Simulation summary

According to SevenNet-l3i5 (machine-learned potential), KSrRhF₆ (space group P312) ((11-20)-plane biaxial strain: +1%) has a strain energy per atom of 0.604 meV atom⁻¹ and an average of the two in-plane principal stresses (tension taken as positive) of 0.563 GPa.

According to HSE06, SrGa2H2 (space group P-3m1) has a ΔH_f of -0.46 eV atom⁻¹.